First-principles data

- Nb₃MnSe₆ (No. 182), Sb incorporated on the Nb sublattice (site 2 of 2), sublattice concentration 1/12: HSE06 (remark: doubtful: it includes the strain energy of another functional's geometry) energy of substitution 4.77 eV
- Ca4Bi2O (I4/mmm), Ge substituting for Bi, 1 in 10: PET-OMat-S (machine-learned potential) energy of substitution 0.98 eV
- pyrite-type GeN₂, C incorporated on the Ge sublattice, sublattice concentration 1/16: r2SCAN energy of substitution 5.71 eV
- Rh₂Al₅ (No. 194), Ti incorporated on the Rh sublattice (12-fold site), sublattice concentration 1/8: r2SCAN energy of substitution 2.96 eV
- CdI2-type SnSe₂, W incorporated on the Sn sublattice, sublattice concentration 1/9: LDA (remark: doubtful: it relaxed to a cell whose proportions differ from the given one's by over 8%) energy of substitution 0.56 eV
- Hf4S4SeTe3 (P3m1), Y substituting for Hf (next to 3 S and 3 Se), 1 in 12: r2SCAN+D3(BJ) energy of substitution -0.63 eV
- ScVO₄ (No. 63), Ti incorporated on the vanadium sublattice, sublattice concentration 1/6: r2SCAN+rVV10 energy of substitution 1.34 eV
- PtAu₂ (No. 139), Fe incorporated on the Pt sublattice, sublattice concentration 1/9: optB88-vdW (remark: doubtful: it includes the strain energy of another functional's geometry) energy of substitution 0.12 eV